First-principles data

Ge1 Sc4 Se7 (P-3m1, no. 164), +1.5% strain applied along the [11-20] axis by r²SCAN+rVV10 => avg. transverse strain εT -0.355 %
Pb4 Se5 Sn1 (R-3m, no. 166), +2.4% strain applied along the [1-100] axis by r2SCAN meta-GGA => avg. transverse strain εT -0.719 %
SnC6Si (Amm2), -2% uniaxial strain along [010] by r²SCAN+rVV10 (remark: doubtful: the cells may differ in a second way, such as a distortion that only some of them made, so their differences needn't come from the stated change) => avg. transverse strain εT 0.298 %
AgC2N3 (Cmcm), -1% uniaxial strain along [001] by r2SCAN meta-GGA => avg. transverse strain εT 0.453 %
O2 Pb1 S2 Sr1 Zn2 (P3m1, no. 156), -1.2% strain applied along the [11-20] axis by r²SCAN+rVV10 => avg. transverse strain εT 0.395 %
Ba3 Ni1 O4 (R-3c, no. 167), -1% strain applied along the [0001] axis by r2SCAN meta-GGA => avg. transverse strain εT 0.229 %
CsRbNbCl4Br2 (I-4m2), +1.5% uniaxial strain along [001] by r2SCAN meta-GGA => avg. transverse strain εT -0.425 %
Cu1 Fe1 S2 (I-4, no. 82), +1.5% strain applied along the [001] axis by DFT (PBEsol) => avg. transverse strain εT -0.574 %
Mg2LaSmCu4 (P-6m2), +1% uniaxial strain along [0001] by DFT (PBEsol) => avg. transverse strain εT -0.379 %
ordered Cd0.25Hg0.75S (R3m, no. 160), +1.6% strain applied along the [1-100] axis by r2SCAN meta-GGA => avg. transverse strain εT -0.603 %
Ni5Si (P-62m), +2.25% uniaxial strain along [11-20] by r2SCAN meta-GGA => avg. transverse strain εT -0.732 %
Au2 Nb3 (I4/mmm, no. 139), +3% strain applied along the [001] axis by r2SCAN meta-GGA => avg. transverse strain εT -0.979 %